Computed values

formula; case; functional; remark; C_Q(¹⁷O) [MHz]
amorphous InGaZnO4 of low density (5.24 g/cm³); "O atom (bonded to 2 In and 1 Ga; 3.05 Å from the defect) at an O vacancy with one H 2.3 Å away (charge +1; as H on metal; the missing O was bonded to 1 In, 1 Ga and 1 Zn; the metals nearest to the vacant site are In at 2.1 Å, Zn at 2.4 Å, Ga at 3.3 Å, In at 3.5 Å and Zn at 3.7 Å)"; HSE06 on r2SCAN geometries; "such values missed their lab check; a learned potential made the glass; includes a lasting rearrangement of the glass"; 5.57
In-Ga-Zn oxide (amorphous, 1:2:1 metal atomic ratio); O atom (bonded to 3 In at 2.08 to 2.15 Å), pristine, quenched model 6; r2SCAN with semicore states; "such values missed their lab check; a learned potential made the glass"; 4.50
amorphous In2O3; "O atom (bonded to 3 In; 3.28 Å from the defect) at an O vacancy holding two H (charge +2; as one H on metal and a hydroxyl; the missing O was bonded to 3 In; nearest metals In at 2.2 Å, In at 2.3 Å, In at 2.4 Å, In at 3.2 Å and In at 3.2 Å)"; LAK on r2SCAN geometries; "such values missed their lab check; a learned potential made the glass"; 2.64
In-Ga-Zn oxide (amorphous, 2:3:1 metal atomic ratio); "O atom (bonded to 3 Ga; 3.49 Å from the defect) at an O vacancy holding one H (charge -1; as H on metal; the missing O was bonded to 1 In, 2 Ga and 1 Zn; nearest metals In at 1.6 Å, Ga at 2.0 Å, Ga at 2.1 Å, Zn at 2.7 Å and Ga at 3.5 Å)"; LAK on r2SCAN geometries; "such values missed their lab check; a learned potential made the glass; it may ionize in a larger cell; metals trap two of the electrons, and in HSE06 such forms are almost never as stable as charge +1"; 4.61
In-Ga-Zn oxide (amorphous, 1:1:4 metal atomic ratio); "O atom (bonded to 1 In, 1 Ga and 2 Zn; 3.16 Å from the defect) at an O vacancy with one H 2.1 Å away (charge -1; as H on metal; the missing O was bonded to 1 Ga and 2 Zn; the metals nearest to the vacant site are Ga at 1.5 Å, Zn at 1.6 Å, Zn at 1.9 Å, Ga at 3.3 Å and Zn at 3.4 Å)"; LAK on r2SCAN geometries; "such values missed their lab check; a learned potential made the glass; it may ionize in a larger cell; metals trap two of the electrons, and in HSE06 such forms are almost never as stable as charge +1"; -2.23
amorphous In-Zn-O with In:Zn = 1:3; O atom (bonded to 4 Zn at 1.88 to 1.99 Å) (the higher in coupling of 2 such), pristine, quenched model 6; r2SCAN with semicore states; "such values missed their lab check; a learned potential made the glass; the sign means little, as η is near 1"; 1.93
amorphous Ga-Zn-O with Ga:Zn = 1:5; O atom (bonded to 4 Zn at 1.93 to 2.05 Å), pristine, quenched model 5; LAK on r2SCAN geometries; "such values missed their lab check; a learned potential made the glass"; 2.59
amorphous In-Zn-O with In:Zn = 1:2; "O atom (bonded to 3 In; 3.84 Å from the defect) at interstitial H (charge -1; as H on metal; nearest metals Zn at 1.7 Å, Zn at 2.0 Å, In at 2.0 Å, In at 2.8 Å and Zn at 3.3 Å)"; HSE06 on r2SCAN geometries; "such values missed their lab check; a learned potential made the glass; it may ionize in a larger cell; usually not the lowest form at this charge"; 5.41